Computed values

When TaNb2N5 (Cmc2_1) is calculated with r2SCAN+SOC, the ΔEf is -1.14 eV/atom.

We ran TPSS on Ba2CdCu (R3m) (remark: doubtful: it includes the strain energy of another functional's geometry) and found that its ΔEf is -0.09 eV/atom.

We ran HSE06 on LaRhAl4Si2 (P4/mmm) (remark: doubtful: it includes the strain energy of another functional's geometry) and found that its ΔEf is -0.75 eV/atom.

When La3Au3SbP2H3 (R3) is calculated with LDA, the ΔEf is -0.88 eV/atom.

When BaRu2GeAs (I4mm) is calculated with PET-OMat-S (machine-learned potential), the ΔEf is -0.54 eV/atom.

We ran vdW-DF-cx on Re2SSe3 (P-3m1) and found that its ΔEf is -0.15 eV/atom.

We ran r²SCAN on Ag2HgGeS2Se2 (Fmm2) and found that its ΔEf is -0.27 eV/atom.

We ran MACE-MPA-0 (machine-learned potential) on Lu3BiO3 (C2/m) (remark: doubtful: it relaxed to a cell whose proportions differ from the given one's by over 8%) and found that its ΔEf is -2.92 eV/atom.